First-principles data

OH-terminated α-cristobalite SiO2(101) with 4.9 single Si-OH groups per nm², band of the symmetric Mo-Cl stretch of Cl bonded to Mo (one mode per cell) at the reacting site before the step O-MoCl4* + N2H4 → O-MoCl3(NHNH2)* + HCl (earlier: MoCl5 binds at O-H and loses Cl as HCl), cell covering 1.6 square nanometres
functional: PBEsol
remark: such values missed their lab check in r2SCAN+rVV10
wave number (harmonic): 403 1/cm